Simulation summary

crystal  symmetry  case  method  ΔE_f [eV]
GaAl4B3P8  Cm  neutral P vacancy (site 1 of 6), 32-atom cell, from the pure elements  MACE-MPA-0+D3(BJ) (machine-learned potential)  1.42